Calculated properties

SevenNet-0 (machine-learned potential) predicts that In5 Li1 S4 Se4 (P-42m) has a formation energy of -0.6 eV/atom.
hybrid DFT (HSE06) gives TaNbWMo (F-43m) a formation energy of -0.1 eV/atom.